DFT results

Compound; Space group; Case; Method; Remark; Result
(1 0 0) RhNi3 surface; Pmmn, #59; 8.2 Å thick; DFT-HSE06; doubtful: the run may have ended in a false, metastable or unconverged electronic or spin state; E_vac − E_F 4.40 eV
(0 1 0) CuTiGe surface; Pnma, #62; 9.5 Å thick; DFT (LDA); -; E_vac − E_F 4.58 eV
Cs2Cd2SPo2; C2/m; (010) surface, 7.1 Å film; HISS; -; calculated band gap 2.33 eV
(1 0 0) LaAg2Si2 surface; I4/mmm, #139; 6.4 Å thick; DFT-r2SCAN; -; γ_surf 1.38 J/m²
Al6N5P; P31m, #157; -; DFT-PBEsol; -; "calculated largest eigenvalue gap in the neighborhood of the Fermi level 3.137 eV; calculated E_gap (HOMO-LUMO) 3.137 eV"
(0 0 1) W4AlSe8 surface; F-43m, #216; 15.2 Å thick; HSE03; -; E_vac − E_F 4.69 eV
Zr4PN2; Cmcm; -; HISS; -; electronic DOS in a window of about ±0.4 eV centered on the Fermi energy 0.360 states/eV per atom
K2AuSb; Cmcm; Cd substituting for Au, 1 in 8; mBEEF; doubtful: it includes the strain energy of another functional's geometry; substitution energy E_sub 1.30 eV